We ran HSE06 on dreyerite (BiVO4) (+0.8% (001) biaxial strain) and found that its theoretical smallest direct gap is 3.833 eV.
When MgCd2Se3 [Cmc21] (+1% biaxial strain in the (001) plane) is calculated with HSE06, the theoretical smallest direct gap is 2.169 eV, the energy relative to the unstrained cell is 1.449 meV/atom and the mean in-plane stress, positive in tension is 0.821 GPa.